| compound | symmetry | method | result |
|---|---|---|---|
| tetragonal Mg$_{4}$In$_{5}$ | I4/mmm | DFT-r2SCAN | bare plasma frequency ω$_{pl}$ 7.15 eV; v$_{F}$,rms 11.1 ×10⁵ m/s; ρλ 11.4 ×10⁻¹⁶ Ω m²; smallest principal plasma frequency 7.04 eV; largest principal value of ω$_{p}$ 7.20 eV; resistivity scaling figure of merit ρλ for the best axis 11.3 ×10⁻¹⁶ Ω m² |
| monoclinic Hf$_{4}$CoNiAs$_{2}$ | Pm | DFT-r2SCAN | bare plasma frequency ω$_{pl}$ 2.52 eV; v$_{F}$,rms 3.07 ×10⁵ m/s; ρλ 25.4 ×10⁻¹⁶ Ω m²; smallest principal plasma frequency 2.17 eV; largest principal value of ω$_{p}$ 2.97 eV; resistivity scaling figure of merit ρλ for the best axis 19.2 ×10⁻¹⁶ Ω m² |
| Ca5ZnGa2 | I4/mcm | DFT-r2SCAN | bare plasma frequency ω$_{pl}$ 2.32 eV; v$_{F}$,rms 3.11 ×10⁵ m/s; ρλ 30.3 ×10⁻¹⁶ Ω m²; smallest principal plasma frequency 2.14 eV; largest principal value of ω$_{p}$ 2.66 eV; resistivity scaling figure of merit ρλ for the best axis 25.1 ×10⁻¹⁶ Ω m² |
| orthorhombic Ti$_{2}$TaB | Cmcm | DFT-r2SCAN | bare plasma frequency ω$_{pl}$ 3.16 eV; v$_{F}$,rms 2.55 ×10⁵ m/s; ρλ 13.4 ×10⁻¹⁶ Ω m²; smallest principal plasma frequency 2.16 eV; largest principal value of ω$_{p}$ 4.15 eV; resistivity scaling figure of merit ρλ for the best axis 8.34 ×10⁻¹⁶ Ω m² |
| tetragonal FeIr$_{3}$Al$_{4}$ | I4/mmm | DFT-r2SCAN | bare plasma frequency ω$_{pl}$ 5.38 eV; v$_{F}$,rms 9.38 ×10⁵ m/s; ρλ 16.2 ×10⁻¹⁶ Ω m²; smallest principal plasma frequency 5.25 eV; largest principal value of ω$_{p}$ 5.44 eV; resistivity scaling figure of merit ρλ for the best axis 15.8 ×10⁻¹⁶ Ω m² |
| La6PTe3S2 | C2/m | r2SCAN+rVV10 | bare plasma frequency ω$_{pl}$ 2.55 eV; v$_{F}$,rms 4.41 ×10⁵ m/s; ρλ 35.4 ×10⁻¹⁶ Ω m²; smallest principal plasma frequency 1.71 eV; largest principal value of ω$_{p}$ 2.91 eV; resistivity scaling figure of merit ρλ for the best axis 28.3 ×10⁻¹⁶ Ω m² |
| monoclinic La$_{6}$Bi$_{2}$PTe$_{3}$ | C2/m | r2SCAN+rVV10 | bare plasma frequency ω$_{pl}$ 2.33 eV; v$_{F}$,rms 4.05 ×10⁵ m/s; ρλ 39.4 ×10⁻¹⁶ Ω m²; smallest principal plasma frequency 1.99 eV; largest principal value of ω$_{p}$ 2.57 eV; resistivity scaling figure of merit ρλ for the best axis 32.0 ×10⁻¹⁶ Ω m² |
| orthorhombic La$_{3}$Rh | Cmcm | DFT-r2SCAN | bare plasma frequency ω$_{pl}$ 2.81 eV; v$_{F}$,rms 2.88 ×10⁵ m/s; ρλ 19.4 ×10⁻¹⁶ Ω m²; smallest principal plasma frequency 2.67 eV; largest principal value of ω$_{p}$ 2.98 eV; resistivity scaling figure of merit ρλ for the best axis 17.4 ×10⁻¹⁶ Ω m² |
| cubic ScZr$_{7}$ | Fm$\bar{3}$m | DFT-r2SCAN | bare plasma frequency ω$_{pl}$ 5.24 eV; v$_{F}$,rms 4.17 ×10⁵ m/s; ρλ 7.88 ×10⁻¹⁶ Ω m² |
| rhombohedral Ca$_{3}$Pd$_{2}$Au$_{7}$ | R$\bar{3}$m | DFT-r2SCAN | bare plasma frequency ω$_{pl}$ 4.47 eV; v$_{F}$,rms 6.77 ×10⁵ m/s; ρλ 18.0 ×10⁻¹⁶ Ω m²; smallest principal plasma frequency 3.88 eV; largest principal value of ω$_{p}$ 4.74 eV; resistivity scaling figure of merit ρλ for the best axis 16.7 ×10⁻¹⁶ Ω m² |
| rhombohedral TaW$_{7}$ | R$\bar{3}$m | DFT-r2SCAN | bare plasma frequency ω$_{pl}$ 6.27 eV; v$_{F}$,rms 8.54 ×10⁵ m/s; ρλ 12.0 ×10⁻¹⁶ Ω m²; smallest principal plasma frequency 6.25 eV; largest principal value of ω$_{p}$ 6.31 eV; resistivity scaling figure of merit ρλ for the best axis 11.8 ×10⁻¹⁶ Ω m² |
| monoclinic La$_{2}$Cu$_{7}$Ga$_{3}$ | P2/m | DFT-r2SCAN | bare plasma frequency ω$_{pl}$ 4.58 eV; v$_{F}$,rms 5.58 ×10⁵ m/s; ρλ 13.8 ×10⁻¹⁶ Ω m²; smallest principal plasma frequency 4.12 eV; largest principal value of ω$_{p}$ 4.80 eV; resistivity scaling figure of merit ρλ for the best axis 12.7 ×10⁻¹⁶ Ω m² |